Computed values

Task: estimate the r2SCAN+D3(BJ) result for ReSTe [P-1].
Answer: calculated E_g^dir 0.913 eV